First-principles data

BaSr4Y4 (space group I4/mmm, #139), in the unit cell of BaSr4Ca4; WC; near-Fermi-level density of states (DOS, window half-width ≈ 0.2 eV): 2.238 states/eV per atom
VPd3 (space group Pm-3m), -0.5% biaxial strain in the (001) plane; r2SCAN-L; near-Fermi-level density of states (DOS, window half-width ≈ 0.2 eV): 0.974 states/eV per atom; DOS spin polarization near E_F: 75.15 %; largest on-site spin moment: 1.531 Bohr magnetons; E_strain: 0.078 meV per atom; mean biaxial stress (tension positive): -1.185 GPa